Simulation summary

DyMn6In6 (Immm) was studied in PBE, where its E_f equals 0.06 eV atom⁻¹. Within revPBE, TiNi (P4/nmm, No. 129) is found to have an E_f of -0.29 eV atom⁻¹. Experimentally, TiNi (B2, Pm-3m) has a formation enthalpy of -67.7 kJ/mol (298.15 K, calorimetry). TiV2MoN4 (P3m1) (P3m1 order with 4% unlike pairs) was studied in PBE (remark: doubtful: it includes the strain energy of another functional's geometry), where its E_f equals -0.97 eV atom⁻¹. Within MACE-MPA-0 (machine-learned potential), La2HgPbSi2 (Imm2) (remark: doubtful: it relaxed to a cell whose proportions differ from the given one's by over 8%) is found to have an E_f of -0.41 eV atom⁻¹.